Computed values

1. Zr2PtNi2 (space group #127), Au-on-Pt substitution (Au_Pt), 1 in 6: HSE density of states within about 0.4 eV of the Fermi level 0.451 states/eV per atom
2. MoRu5Al4 (space group P4/mmm): TM density of states within about 0.4 eV of the Fermi level 0.692 states/eV per atom
3. FeCo5 (space group #189): r²SCAN density of states within about 0.4 eV of the Fermi level 0.962 states/eV per atom, spin polarisation near the Fermi level -72.52 %, largest spin moment on one atom 2.778 μB
4. Sc2AgGa2 (space group P4/mbm), neutral Ga vacancy, 30-atom cell: HSE density of states within about 0.4 eV of the Fermi level 0.488 states/eV per atom
5. Ti4RhPd (space group #123): LAK density of states within about 0.4 eV of the Fermi level 0.614 states/eV per atom
6. Zr2RhPt3Si4 (space group #115), neutral Rh vacancy (V_Rh), 40-atom cell: MS-B86bl density of states within about 0.4 eV of the Fermi level 0.282 states/eV per atom
7. CaIn2Bi (space group #123), neutral In-on-Bi antisite defect (In_Bi), 32-atom cell: GGA-PBEsol density of states within about 0.4 eV of the Fermi level 0.452 states/eV per atom
8. Co4Ni4Cu5Ru (space group Pm): HSE density of states within about 0.4 eV of the Fermi level 0.316 states/eV per atom, spin polarisation near the Fermi level -25.02 %, largest spin moment on one atom 2.071 μB
9. Hf2TaSnS8 (space group #156), Sb-on-Hf substitution (Sb_Hf) (site 2 of 2), 1 in 8: r2SCAN+D3(BJ) density of states within about 0.4 eV of the Fermi level 0.202 states/eV per atom
10. Ti2TaSb (space group P42/mmc), Hf substituting for Ta, 1 in 8: HSE density of states within about 0.4 eV of the Fermi level 1.006 states/eV per atom
11. La2PdPtPAsO2 (space group #25): HSE density of states within about 0.4 eV of the Fermi level 0.271 states/eV per atom
12. MnPd2Ga (space group #139), neutral Pd vacancy (V_Pd), 32-atom cell: GGA-PBEsol density of states within about 0.4 eV of the Fermi level 0.438 states/eV per atom, spin polarisation near the Fermi level -23.18 %, net spin moment of the cell 32.02 μB, largest spin moment on one atom 3.769 μB